| Formula | Space group | Theory | Result |
|---|---|---|---|
| NaGdTiO4 | Pbcm | r²SCAN+U | volume 12.7 Å³ per atom |
| CuCd₂GaTe₄ | I4̄2m | HSE06 | computed least direct gap 1.32 eV; density 5.74 g/cm³; energy above competing phases 21 meV/atom |